First-principles data

DFT-r2SCAN gives CuIr2La3 (space group Pnma) a bulk modulus of 66 GPa.

DFT-r2SCAN gives Mg5ZnO6 (space group C2/m) a bulk modulus of 171 GPa.

r2SCAN+rVV10 gives Ag2CdIn2Sn (space group Fmm2) a bulk modulus of 70 GPa.

r2SCAN+U predicts that NiNb2O6 (space group P-1) has a bulk modulus of 97 GPa.

DFT-r2SCAN predicts that C3Nb2Ti2 (space group R-3m) has a bulk modulus of 242 GPa.

r2SCAN+rVV10 predicts that RhSbTe (space group P213) has a bulk modulus of 119 GPa.

r2SCAN+rVV10 predicts that Cu2In3La3 (space group C2/m) has a bulk modulus of 56 GPa.

DFT-r2SCAN gives AsSi (space group P63/mmc) a bulk modulus of 29 GPa.